formula	case	functional	remark	result
Cu(100) (clean surface)	ordered monolayer of the alcohol C4H10O (R-OH → RO* + ½ H2, R = butyl), packing density 5.26 molecules/nm², 2 per supercell	optB88-vdW on rev-vdW-DF2 geometries	not checked against measurements	ΔE_rxn per molecule (vs uncoated surface + gas, negative if favourable) -0.89 eV
hydroxylated α-Al2O3(0001), with 15.3 bridging OH per nm²	band of the wag of SiH2 bonded to Cl and O (mixed with the scissor of SiH2 bonded to Cl and O; one mode per cell) at the reacting site after the step O-H* + SiH2Cl2 → O-SiH2Cl* + HCl, 1.4 nm² cell	PBEsol	such values missed their lab check in r2SCAN+rVV10; the product may have lower forms	harmonic vibrational wavenumber ν̃ 877 cm⁻¹
gaseous BCl2(dmp)	name: dichloro(3-dimethylaminopropyl)borane	binary-encounter-Bethe (BEB) theory on G0W0 levels//ωB97X-D3(BJ)	not checked against measurements	Maxwell-averaged electron ionisation rate coefficient ⟨σv⟩ at Te = 2 eV 5.6e-16 m³/s; Maxwell-averaged electron ionisation rate coefficient ⟨σv⟩ at Te = 3 eV 4.9e-15 m³/s; Maxwell-averaged electron ionisation rate coefficient ⟨σv⟩ at Te = 5 eV 3.3e-14 m³/s; Maxwell-averaged electron ionisation rate coefficient ⟨σv⟩ at Te = 10 eV 1.8e-13 m³/s
Mg_Rh at the Σ3 (111)[11̄0] STGB in CsCl-type RhAl	areal solute density 1/0.61 nm⁻²	PBEsol	not checked against measurements; the fracture surfaces are metastable	solute-induced change in the work of separation per solute atom in the Rice-Wang model, solute staying where cleavage leaves it (negative = embrittling) -1.14 eV
the gas-phase insertion MoH2(EtCp)2 + SiH2 → MoH(EtCp)2(SiH3)	-	ωB97X-D3(BJ)	-	Mo Hirshfeld charge (product) 0.32 e; Si Hirshfeld charge (product) 0.07 e
INT-2 in the H₂O₂-driven aqueous oxidation of the In-P bond of In(OH)₂(H₂O)-PH₂ representing InP	no further explicit waters, etchant at 1 mol/L, multistep oxidation; at this point: with the bond whole and a new group other than water on the metal	ωB97M-V/SMD//B3LYP-D4	-	Wiberg bond index (WBI) for the In-P bond to the departing group 0.46; IAO-derived charge of the indium center 1.48 e; intrinsic atomic orbital (IAO) charge of the departing phosphorus 0.20 e
amorphous Ga-Zn oxide (Ga:Zn = 5:1)	O atom (bonded to 2 Ga and 1 Zn; 3.49 Å from the defect) at an O vacancy (charge 0; the missing O was bonded to 2 Ga and 1 Zn; nearest metals Ga at 1.2 Å, Ga at 1.6 Å, Zn at 2.5 Å, Ga at 3.1 Å and Ga at 3.3 Å)	r2SCAN	not checked against measurements; a learned potential made the glass; with the core hole its sign may differ	initial-state contribution to the O 1s binding energy shift from the average over O atoms in the defect-free film -0.03 eV; initial-state oxygen 1s core-electron binding energy minus that of the same atom without the defect 0.14 eV
Ti-doped polar orthorhombic Hf₀.₂₅Zr₀.₇₅O₂ (Pca2₁) with Ti on 6.25% of cation sites	fully relaxed, one Zr₂₃Hf₇Ti₂O₆₄ special quasirandom structure (SQS), single-domain, x_1 along the long axis and x_3 along P, with P referenced to fluorite	LDA	not checked against measurements	elastic constant C44 86 GPa; elastic constant C55 90 GPa; elastic constant C66 131 GPa